## GeS₂ (amorphous), one NH3 molecule, at one cell's bottleneck, in a ring of 9 Ge and 9 S atoms, centred 2.21 Å from the nearest atom of the undisturbed glass, closest contact N to Ge 2.17 Å
transition-state theory on r²SCAN+rVV10 results
remark: not checked against measurements; a learned potential made the glass; may hold only below about 10^-7 Pa; a lower path may be missing; the top is approximate, as no saddle converged; uncertain by an order of magnitude or more; a real film may be far more permeable
log10 of the permeability in mol/(m s Pa) (that cell's, dilute gas, 25 °C): -14.1

## borosilicate glass with an atomic ratio B:Si = 4:15 (modeled as Si₃₀B₈O₇₂), one N2 molecule, at one cell's bottleneck, in a ring of 6 Si, 2 B and 8 O atoms, centred 2.04 Å from the nearest atom of the undisturbed glass, closest contact N to O 2.47 Å
transition-state theory on r²SCAN+rVV10 results
remark: not checked against measurements; the glass is a bond-switching model; uncertain by an order of magnitude or more; a real film may be far more permeable
log10 of the permeability in mol/(m s Pa) (that cell's, dilute gas, 200 °C): -27.0
log10 of the permeability in mol/(m s Pa) (that cell's, dilute gas, 400 °C): -23.4
log10 of the permeability in mol/(m s Pa) (that cell's, dilute gas, 900 °C): -19.7

## TiSi₂O₆ (amorphous), one H2O molecule
transition-state theory on rev-vdW-DF2 on r²SCAN+rVV10 geometries results
remark: not checked against measurements; a learned potential made the glass; may hold only below about 10^-4 Pa; uncertain by an order of magnitude or more; a real film may be far more permeable; in some cells one of the path's saddles is unconfirmed, so the barrier may be too low, or a lower path may be missing
log10 of the permeability in mol/(m s Pa) (dilute gas, 25 °C, median over 5 cells): -21.5

## Al₂SiO₅ (amorphous), one Ne atom, at one cell's bottleneck, in a ring of 4 Al, 2 Si and 6 O atoms, centred 1.43 Å from the nearest atom of the undisturbed glass, closest contact Ne to O 2.23 Å
transition-state theory on r²SCAN+rVV10 results
remark: not checked against measurements; a learned potential made the glass; uncertain by an order of magnitude or more; a real film may be far more permeable
log10 of the permeability in mol/(m s Pa) (that cell's, dilute gas, 25 °C): -45.9
log10 of the permeability in mol/(m s Pa) (that cell's, dilute gas, 200 °C): -34.1
log10 of the permeability in mol/(m s Pa) (that cell's, dilute gas, 400 °C): -28.1
log10 of the permeability in mol/(m s Pa) (that cell's, dilute gas, 900 °C): -22.0

## amorphous MgAl2O4, one Kr atom
transition-state theory on r²SCAN+rVV10 results
remark: not checked against measurements; a learned potential made the glass; uncertain by an order of magnitude or more; a real film may be far more permeable; in some cells a lower path may be missing, or the top is approximate, as no saddle converged
log10 of the permeability in mol/(m s Pa) (dilute gas, 25 °C, median over 5 cells): -110.7
log10 of the permeability in mol/(m s Pa) (dilute gas, 200 °C, median over 5 cells): -75.2
log10 of the permeability in mol/(m s Pa) (dilute gas, 400 °C, median over 5 cells): -57.1

## SnO₂ (amorphous), one H2 molecule
transition-state theory on r²SCAN+rVV10 results
remark: not checked against measurements; a learned potential made the glass; for the intact gas, which may also react with the glass; uncertain by an order of magnitude or more; a real film may be far more permeable; in some cells a lower path may be missing
log10 of the permeability in mol/(m s Pa) (dilute gas, 25 °C, median over 5 cells): -49.3
log10 of the permeability in mol/(m s Pa) (dilute gas, 200 °C, median over 5 cells): -36.2
log10 of the permeability in mol/(m s Pa) (dilute gas, 400 °C, median over 5 cells): -29.6

## Zr₂Al₂O₇ (amorphous), one Kr atom, at the bottleneck of one simulation cell, centered 0.98 Å from the nearest atom of the unperturbed glass, shortest guest–host contact Kr···O 2.47 Å
transition-state theory on r²SCAN+rVV10 results
remark: not checked against measurements; a learned potential made the glass; bonds of the glass change; what the saddle joins is unconfirmed; the barrier is only a lower bound for its path; a lower path may be missing; uncertain by an order of magnitude or more; a real film may be far more permeable
log10 of the permeability in mol/(m s Pa) (that cell's, dilute gas, 25 °C): -116.2
log10 of the permeability in mol/(m s Pa) (that cell's, dilute gas, 200 °C): -78.6
log10 of the permeability in mol/(m s Pa) (that cell's, dilute gas, 400 °C): -59.6

## GeSe₂ (amorphous), one HCl molecule
transition-state theory on rev-vdW-DF2 on r²SCAN+rVV10 geometries results
remark: not checked against measurements; a learned potential made the glass; uncertain by an order of magnitude or more; a real film may be far more permeable; in some cells the gas only turns or shifts at the saddle, or the barrier is only a lower bound for its path, or a lower path may be missing, or the top is approximate, as no saddle converged, or one of the path's saddles is unconfirmed, so the barrier may be too low
log10 of the permeability in mol/(m s Pa) (dilute gas, 200 °C, median over 5 cells): -20.9
log10 of the permeability in mol/(m s Pa) (dilute gas, 400 °C, median over 5 cells): -19.1